{"compound": "Sr3GeO5", "space_group": "P-43m", "system": "neutral Sr vacancy, 36-atom cell, from the pure elements", "method": "r²SCAN+D3(BJ)-ATM", "defect formation energy [eV]": 8.0}
{"compound": "CuInGa4Se8", "space_group": "P-42m", "system": "neutral Ga interstitial, 28-atom cell, from the pure elements", "method": "DFT-HSE06", "remark": "doubtful: it includes the strain energy of another functional's geometry", "defect formation energy [eV]": 2.4}
{"compound": "PtTiNb2S8", "space_group": "P3m1, trigonal", "system": "V_Nb^0 center (site 1 of 2), pure-element reservoirs, 36-atom supercell", "method": "HSE06+D3(BJ)", "remark": "doubtful: it includes the strain energy of another functional's geometry", "defect formation energy [eV]": 6.1}
{"compound": "In4Ga2PAs5", "space_group": "Pmm2, orthorhombic", "system": "V_As^0 center (site 2 of 5), pure-element reservoirs, 24-atom supercell", "method": "DFT-r2SCAN", "defect formation energy [eV]": 2.9}
{"compound": "CaIn2TiO6", "space_group": "R3, rhombohedral", "system": "Ti_In^0 center (site 1 of 2), pure-element reservoirs, 40-atom supercell", "method": "MACE-MPA-0 (machine-learned potential)", "defect formation energy [eV]": -4.4}
{"compound": "Rb2LiLuCl6", "space_group": "Fm-3m, cubic", "system": "V_Lu^0 center, pure-element reservoirs, 40-atom supercell", "method": "PBEsol+D3", "remark": "doubtful: it includes the strain energy of another functional's geometry", "defect formation energy [eV]": 12.0}
{"compound": "Hf2S3Se", "system": "V_Se^0 center (site 2 of 2) in a sheet, pure-element reservoirs, 36-atom supercell", "method": "DFT-PBEsol", "remark": "doubtful", "defect formation energy [eV]": 2.9}
{"compound": "Hf5ZrC3N3", "space_group": "P3m1, trigonal", "system": "C_N^0 center (site 2 of 3), pure-element reservoirs, 36-atom supercell", "method": "DFT-r2SCAN", "defect formation energy [eV]": 1.3}
{"compound": "La2TiIr3Si4", "space_group": "P-4m2, tetragonal", "system": "H_i^0 center, pure-element reservoirs, 30-atom supercell", "method": "DFT-r2SCAN", "defect formation energy [eV]": 0.1}
{"compound": "NiAuSn4", "space_group": "P4/mmm, tetragonal", "system": "Sn_Au^0 center, pure-element reservoirs, 24-atom supercell", "method": "r²SCAN+rVV10", "defect formation energy [eV]": 1.4}
{"compound": "Mg3RhZn8", "space_group": "Cm, monoclinic", "system": "V_Zn^0 center (site 2 of 4), pure-element reservoirs, 36-atom supercell", "method": "DFT-PBEsol", "defect formation energy [eV]": 0.7}
{"compound": "Y2CS", "space_group": "R-3m, rhombohedral", "system": "C_S^0 center, pure-element reservoirs, 28-atom supercell", "method": "DFT-PBEsol", "defect formation energy [eV]": 6.2}
{"compound": "AgCN4H4", "space_group": "P-1, triclinic", "system": "V_H^0 center (site 3 of 4), pure-element reservoirs, 40-atom supercell", "method": "DFT (LDA)", "remark": "doubtful: it includes the strain energy of another functional's geometry", "defect formation energy [eV]": 2.3}
{"compound": "Ta5Nb4Pd", "space_group": "P4/mmm, tetragonal", "system": "V_Ta^0 center (next to 8 Nb and 6 Ta), pure-element reservoirs, 40-atom supercell", "method": "rMS-RPBEl", "remark": "doubtful: it includes the strain energy of another functional's geometry", "defect formation energy [eV]": 3.2}
{"compound": "HfSnS2Te2", "space_group": "Cm, monoclinic", "system": "V_Sn^0 center (next to 4 S and 2 Te), pure-element reservoirs, 36-atom supercell", "method": "SCAN+rVV10", "remark": "doubtful: it includes the strain energy of another functional's geometry", "defect formation energy [eV]": 1.6}
{"compound": "LaFeAl11", "space_group": "P-1, triclinic", "system": "V_Al^0 center (next to 10 Al), pure-element reservoirs, 26-atom supercell", "method": "SCAN", "remark": "doubtful: it includes the strain energy of another functional's geometry", "defect formation energy [eV]": 0.2}